First-principles data

crystal	symmetry	theory	remark	result	lab value
Ce3Pu2O9	I-4m2	HSE	-	calculated minimum direct band gap 0.19 eV	-
Li2PuAsN	I4/mcm	HSE	-	calculated minimum direct band gap 0.77 eV	-
Fr2KTmCl6	Fm-3m	r²SCAN+rVV10	4f levels left out	calculated minimum direct band gap 5.73 eV; calculated Eg (with SOC) 5.70 eV; calculated smallest direct gap including spin–orbit coupling (SOC) 5.70 eV	-
Bi3 Br2 Li1 O4	Amm2, #38	HSE	-	calculated minimum direct band gap 4.00 eV; calculated Eg (with SOC) 2.81 eV; calculated smallest direct gap including spin–orbit coupling (SOC) 3.41 eV	-
Br3 La1 N1 Y1	C2/m, #12	HSE	-	calculated minimum direct band gap 3.45 eV; calculated Eg (with SOC) 2.83 eV	-
Co1 F6 Mg1 Ni1	P-31c, #163	HSE	-	calculated minimum direct band gap 5.22 eV	-
O12 Pm6 Re1	R-3, #148	HSE	4f levels left out	calculated minimum direct band gap 1.64 eV	-
O4 Ta1 W1	Cmmm, #65	HSE	-	calculated minimum direct band gap 0.73 eV	-
Cs3 Nd2 Tb1 Te6	C2/m, #12	HSE	4f levels left out	calculated minimum direct band gap 2.44 eV; calculated Eg (with SOC) 1.59 eV; calculated smallest direct gap including spin–orbit coupling (SOC) 2.32 eV	-
Ca1 F6 Mg1 V1	P-31c, #163	HSE	-	calculated minimum direct band gap 3.89 eV	-
Ge1 N4 Sr4	P2₁/c, #14	HSE	-	calculated minimum direct band gap 1.84 eV; calculated Eg (with SOC) 1.82 eV	-
Cl8 Np1 Tl2 Y1	P2/m, #10	HSE	-	calculated minimum direct band gap 3.37 eV	-
KIn2AcBr6	R3	HSE	-	calculated minimum direct band gap 4.17 eV; calculated Eg (with SOC) 3.91 eV; calculated smallest direct gap including spin–orbit coupling (SOC) 4.07 eV	-
C₁₁H₁₆Cl₂CuN₄	P-1, #2	HSE	-	calculated minimum direct band gap 3.20 eV	-
Br2 Rh2 S1 Se1	Cm, #8	r²SCAN+rVV10	-	calculated minimum direct band gap 0.91 eV	-
Ag2HgSnSe4	Pmn21	HSE	-	calculated minimum direct band gap 0.43 eV; calculated Eg (with SOC) 0.38 eV; calculated smallest direct gap including spin–orbit coupling (SOC) 0.38 eV	-
Ag3 F7 Zr1	Cm, #8	HSE	-	calculated minimum direct band gap 3.55 eV; calculated Eg (with SOC) 3.45 eV; calculated smallest direct gap including spin–orbit coupling (SOC) 3.49 eV	-
Br2 Cl5 Cs3 Sr2	I4/mmm, #139	HSE	-	calculated minimum direct band gap 5.87 eV; calculated Eg (with SOC) 5.71 eV; calculated smallest direct gap including spin–orbit coupling (SOC) 5.71 eV	-
Ag2 Ca1 F8 Si1	P2/m, #10	HSE	-	calculated minimum direct band gap 4.09 eV; calculated Eg (with SOC) 4.02 eV	-
Ag2 Ge1 Mn1 Se4	Pmn2₁, #31	HSE	-	calculated minimum direct band gap 1.36 eV	-
Ag1 Pa1 S4 Tl2	P2/m, #10	HSE	-	calculated minimum direct band gap 1.41 eV; calculated Eg (with SOC) 1.24 eV; calculated smallest direct gap including spin–orbit coupling (SOC) 1.24 eV	-
Cl6 Cr1 Na3	P-31c, #163	HSE	-	calculated minimum direct band gap 4.35 eV	-
Ac1 Cs3 O8 V2	P-3m1, #164	HSE	-	calculated minimum direct band gap 5.14 eV; calculated Eg (with SOC) 5.05 eV; calculated smallest direct gap including spin–orbit coupling (SOC) 5.05 eV	-
TbInO3	P63cm	r²SCAN	4f levels left out	calculated minimum direct band gap 2.77 eV	-
I5 Nb1	P-1, #2	r²SCAN+rVV10	-	calculated minimum direct band gap 0.98 eV; calculated Eg (with SOC) 0.59 eV	I5 Nb1 (phase not stated): band gap 1.0 eV
Na1 Se1 Te1 Y1	R3m, #160	HSE	-	calculated minimum direct band gap 3.03 eV; calculated Eg (with SOC) 1.69 eV; calculated smallest direct gap including spin–orbit coupling (SOC) 2.88 eV	-
Cr1 Cu1 Ga1 O4	P4₁22, #91	HSE	-	calculated minimum direct band gap 2.36 eV	-
Ca2 Lu1 O6 Ru1	C2/m, #12	HSE	-	calculated minimum direct band gap 2.53 eV	-
C₁₇H₁₄O₃S₂	P-1, #2	HSE	-	calculated minimum direct band gap 3.77 eV; calculated Eg (with SOC) 3.65 eV	-
Li1 O14 P4 Ru2	P-1, #2	HSE	-	calculated minimum direct band gap 0.31 eV	-
Bi2 K4 Zn1	C222₁, #20	HSE	-	calculated minimum direct band gap 0.98 eV; calculated Eg (with SOC) 0.56 eV; calculated smallest direct gap including spin–orbit coupling (SOC) 0.56 eV	-
Ce1 I6 K1 Li2	R3, #146	r²SCAN+U	-	calculated minimum direct band gap 2.11 eV; calculated Eg (with SOC) 2.03 eV	-